{"formula": "clean CoSi2(111) surface with Si–Co–Si trilayer termination", "case": "surface Co atom (bonded to 7 Si, and to O of the adsorbate; 0.6 Å below the adsorbate-free surface's top heavy atom) beside reacted H2O2 (split into OH (on Si) and OH (on Co and Si)), surface coverage 0.91 nm⁻²", "xc": "PBEsol ΔSCF on r²SCAN+rVV10 geometries", "remark": "its lab check passed, but had no case like this; its calibration, in a metal, may not carry over; other products may be lower", "Co 2p3/2 core-level binding energy relative to E_F (calibrated against one experimental peak) [eV]": 778.30}
{"formula": "bare Co(0001)", "case": "surface Co atom (bonded to 9 Co, and to Cl of the adsorbate; level with the adsorbate-free surface's top heavy atom; one of 3 alike) beside reacted MoO2Cl2 (split into ClMoO2 (on Co) and Cl (on Co)), coverage 1.19 per nm²", "xc": "PBEsol ΔSCF on r²SCAN+rVV10 geometries", "remark": "its lab check passed, but had no case like this; its calibration, in a metal, may not carry over; other products may be lower; about the mean of a spin-split line", "Co 2p3/2 core-level binding energy relative to E_F (calibrated against one experimental peak) [eV]": 778.14}